Calculated properties

## gas-phase dissociative electron attachment e⁻ + Si(NEt2)(OMe)3 → Si(OMe)3 + NEt2⁻
B2GP-PLYP-D3(BJ)//ωB97X-D3(BJ) results
remark: not checked against measurements
thermochemical threshold at 0 K: 3.67 eV

## the gas-phase dissociative electron attachment e⁻ + GeCl2(NMe2)2 → GeCl2(NMe2) + NMe2⁻
PBE0-D3(BJ)//ωB97X-D3(BJ) results
remark: not checked against measurements
thermochemical threshold at 0 K: 2.41 eV

## gas-phase dipolar dissociation e⁻ + C₂F₅COF → CF₂CFO⁻ + CF₃⁺ + e⁻, parent molecule: pentafluoropropionyl fluoride
PBE0-D3(BJ)//ωB97X-D3(BJ) results
remark: not checked against measurements
thermochemical threshold at 0 K: 10.46 eV

## the gas-phase dissociative ionization e⁻ + Hf(EtCp)(NMe2)3 → Hf(NMe2)3⁺ + EtCp + 2 e⁻
ωB97M-V//ωB97X-D3(BJ) results
remark: not checked against measurements
thermochemical threshold at 0 K: 9.68 eV

## dissociative attachment of a free electron to SiF(NH₂) (gas phase, products Si(NH₂)⁻ and F)
r2SCAN-D4//ωB97X-D3(BJ) results
remark: not checked against measurements; a ground state's spin is unsure
thermochemical threshold at 0 K: 6.05 eV

## the gas-phase dissociative electron attachment e⁻ + HfCl(OEt) → Hf(OEt) + Cl⁻
B2GP-PLYP-D3(BJ)//ωB97X-D3(BJ) results
remark: not checked against measurements; the spin-orbit correction may lower a closed shell slightly too much
thermochemical threshold at 0 K: 1.79 eV

## gas-phase dissociative electron attachment e⁻ + Ti(NMe2)(OH)2 → Ti(NMe2)(OH) + OH⁻
ωB97M-V//ωB97X-D3(BJ) results
remark: not checked against measurements
thermochemical threshold at 0 K: 3.56 eV

## the gas-phase dissociative electron attachment e⁻ + GaH(OH)2 → Ga(OH)2⁻ + H
ωB97M-V//ωB97X-D3(BJ) results
remark: not checked against measurements
thermochemical threshold at 0 K: 1.28 eV

## dissociative electron ionisation of an isolated MoH(CO) molecule giving neutral Mo(CO), H⁺ and 2 outgoing electrons
ωB97M-V//ωB97X-D3(BJ) results
remark: not checked against measurements
thermochemical threshold at 0 K: 16.38 eV

## gas-phase dissociative ionization e⁻ + CF2=CFCH=CH2 → CH2CHCFCF⁺ (rearranged) + F + 2 e⁻, parent molecule: 1,1,2-trifluoro-1,3-butadiene
B2GP-PLYP-D3(BJ)//ωB97X-D3(BJ) results
remark: this method's mean absolute error is over its lab check's limit
thermochemical threshold at 0 K: 12.38 eV

## the gas-phase dissociative electron attachment e⁻ + TiFCl2 → TiCl2 + F⁻
PBE0-D3(BJ)//ωB97X-D3(BJ) results
remark: not checked against measurements
thermochemical threshold at 0 K: 2.73 eV

## gas-phase dissociative ionization e⁻ + ZrCl2(NEtMe) → ZrCl(NEtMe) + Cl⁺ + 2 e⁻
r2SCAN-D4//ωB97X-D3(BJ) results
remark: not checked against measurements; a ground state's spin is unsure
thermochemical threshold at 0 K: 18.41 eV